{"compound": "InGaZnO4 with an amorphous structure", "system": "O atom (bonded to 1 Ga and 3 Zn at 1.93 to 2.13 Å), sample 4, generated by quenching, no defect introduced", "method": "LAK on r2SCAN geometries", "remark": "such values missed their lab check; a learned potential made the glass", "oxygen-17 quadrupolar coupling C_Q [MHz]": -1.56}